Calculated properties

| Formula | System | Theory | Remark | Dissociation energy at 0 K [eV] |
|---|---|---|---|---|
| TeO⁻ + F dissociation channel of isolated TeOF⁻ | - | ωB97M-V//ωB97X-D3(BJ) | not checked against measurements | 3.93 |
| F⁻ formation from gas-phase RuF₂(OH)⁻ by neutral loss of RuF(OH) | - | ωB97M-V//ωB97X-D3(BJ) | not checked against measurements; a ground state's spin is unsure | 2.60 |
| the gas-phase dissociation C2H5Br⁻ (in loosely held pieces) → CH3CHBr + H⁻ | parent molecule: bromoethane | ωB97M-V//ωB97X-D3(BJ) | not checked against measurements | 3.90 |
| gas-phase dissociation AlH(OiPr)⁺ → Al(OiPr)⁺ + H | - | ωB97M-V//ωB97X-D3(BJ) | not checked against measurements | 3.40 |
| gas-phase dissociation EtCHO⁺ → CH2CHO⁺ (rearranged) + CH3 | parent molecule: propanal | ωB97M-V//ωB97X-D3(BJ) | not checked against measurements | 2.74 |
| F⁻ formation from gas-phase MoFCl₃⁻ by neutral loss of MoCl₃ | - | ωB97M-V//ωB97X-D3(BJ) | not checked against measurements | 4.01 |
| gas-phase dissociation Ni(CNMe)⁺ → Ni + CNMe⁺ | CNMe: methyl isocyanide | ωB97M-V//ωB97X-D3(BJ) | not checked against measurements; unsure, as CCSD(T) disagrees; the double hybrid and the other functionals disagree | 6.96 |
| gas-phase dissociation GaCl2(SMe)⁻ → GaCl(SMe)⁻ + Cl | - | ωB97M-V//ωB97X-D3(BJ) | not checked against measurements | 3.09 |
| the gas-phase dissociation SnMe(OH)2⁻ → Sn(OH)2 + CH3⁻ | - | ωB97M-V//ωB97X-D3(BJ) | not checked against measurements | 3.02 |
| the gas-phase dissociation GeOBr2⁺ → GeBr2⁺ + O | - | ωB97M-V//ωB97X-D3(BJ) | not checked against measurements | 2.93 |
| gas-phase dissociation Ta(vinyl)F4⁻ → Ta(vinyl)F3 + F⁻ | - | ωB97M-V//ωB97X-D3(BJ) | not checked against measurements | 3.96 |
| gas-phase dissociation Mo(MeCp)2⁻ → Mo(MeCp)⁻ + MeCp | - | ωB97M-V//ωB97X-D3(BJ) | not checked against measurements | 4.94 |
| gas-phase dissociation MoCp2(NH2)2⁺ (rearranged) → MoCp2(NH2)⁺ + NH2 | - | ωB97M-V//ωB97X-D3(BJ) | not checked against measurements | 1.24 |
| TiI₄⁺ → TiI₃⁺ + I (gas phase) | - | ωB97M-V//ωB97X-D3(BJ) | not checked against measurements; includes a large, rough spin-orbit shift | 1.46 |
| gas-phase dissociation AlMe2(OEt)⁻ → AlMe2 + OEt⁻ | - | ωB97M-V//ωB97X-D3(BJ) | not checked against measurements; the ion is at best metastable | 3.28 |
| gas-phase dissociation SiH(NHtBu)⁺ → SiH + NHtBu⁺ (rearranged) | - | ωB97M-V//ωB97X-D3(BJ) | not checked against measurements | 1.32 |
| the gas-phase dissociation GaMe2(SiCl3)⁻ → GaMe2 + SiCl3⁻ | - | ωB97M-V//ωB97X-D3(BJ) | not checked against measurements | 1.17 |
| gas-phase dissociation AlCl2(NHMe)⁺ → AlCl2 + NHMe⁺ (rearranged) | - | ωB97M-V//ωB97X-D3(BJ) | not checked against measurements | 1.28 |
| the gas-phase dissociation SnMe2F2⁻ → SnMeF2⁻ + CH3 | - | ωB97M-V//ωB97X-D3(BJ) | not checked against measurements | 0.68 |
| gas-phase dissociation CoCl2(OH2)⁻ (in loosely held pieces) → CoCl(OH2)⁻ (as loosely held pieces) + Cl | - | ωB97M-V//ωB97X-D3(BJ) | not checked against measurements; a ground state's spin is unsure | 5.27 |
| gas-phase dissociation ZnMe(OSiMe3)⁺ → ZnMe⁺ + OSiMe3 | - | ωB97M-V//ωB97X-D3(BJ) | not checked against measurements | 3.10 |
| gas-phase dissociation ZnCl(acac)⁻ → ZnCl⁻ + acac | acac: acetylacetonato | ωB97M-V//ωB97X-D3(BJ) | not checked against measurements | 2.54 |
| the gas-phase dissociation SbH2(iPr)⁻ → SbH2 + iPr⁻ | - | ωB97M-V//ωB97X-D3(BJ) | not checked against measurements; the ion is at best metastable | 1.72 |
| Rh(CO)₂⁺ + NO dissociation channel of isolated Rh(CO)₂(NO)⁺ | - | ωB97M-V//ωB97X-D3(BJ) | not checked against measurements; unsure, as CCSD(T) disagrees; a ground state's spin is unsure | 1.33 |
| gas-phase dissociation InMe⁻ → In⁻ + CH3 | - | ωB97M-V//ωB97X-D3(BJ) | not checked against measurements; an atom's spin-orbit lowering may be too small; more diffuse functions might bind the anion more | 2.08 |
| the gas-phase dissociation InMe2(GeH3)⁺ → InMe(GeH3)⁺ + CH3 | - | ωB97M-V//ωB97X-D3(BJ) | not checked against measurements | 0.72 |
| gas-phase dissociation MoCl3(OiPr)⁻ → MoCl3 + OiPr⁻ | - | ωB97M-V//ωB97X-D3(BJ) | not checked against measurements | 4.08 |
| reaction AlHF₂⁺(g) → AlF₂(g) + H⁺(g) | - | ωB97M-V//ωB97X-D3(BJ) | not checked against measurements | 5.20 |
| the gas-phase dissociation C6F12O⁻ → i-C3F7⁻ + CF3CF2CO | parent molecule: perfluoro(2-methyl-3-pentanone) | ωB97M-V//ωB97X-D3(BJ) | not checked against measurements | 2.37 |
| the gas-phase dissociation InHMeCl⁺ → InHCl⁺ + CH3 | - | ωB97M-V//ωB97X-D3(BJ) | not checked against measurements | 0.78 |
| O⁻ formation from gas-phase Ru(O)H₂⁻ by neutral loss of RuH₂ | - | ωB97M-V//ωB97X-D3(BJ) | not checked against measurements; unsure, as CCSD(T) disagrees | 5.12 |
| gas-phase dissociation SnCl3(NMe2)⁺ → SnCl3⁺ + NMe2 | - | ωB97M-V//ωB97X-D3(BJ) | not checked against measurements | 2.87 |